Simulation summary

Mo(110), with half a layer of O in threefold hollows (2×1) versus amorphous SiO2 with 4.1 OH per nm², initial uptake of RuO4 with no inhibitor, precursor at 10 Pa; transition-state theory on optB88-vdW//r²SCAN+rVV10 (no better than guessing on published processes) (remark: r2SCAN+rVV10 missed its lab check on sticking probabilities; first steps on ideal surfaces, not a film's selectivity; one patch of a glass that a learned potential made; the limits are for a further step that takes 1 s or no time; the slab has a lower form; this approach missed its lab check on selectivity; uptake on O-covered Mo may be too high); lower limit of log10 of the uptake rate on O-covered Mo over that on SiO2 (150 °C): 10.1; lower limit of log10 of the uptake rate on O-covered Mo over that on SiO2 (250 °C): 9.0; lower limit of log10 of the uptake rate on O-covered Mo over that on SiO2 (350 °C): 8.2; upper limit of log10 of the uptake rate on O-covered Mo over that on SiO2 (150 °C): 22.2; upper limit of log10 of the uptake rate on O-covered Mo over that on SiO2 (250 °C): 21.1; upper limit of log10 of the uptake rate on O-covered Mo over that on SiO2 (350 °C): 20.3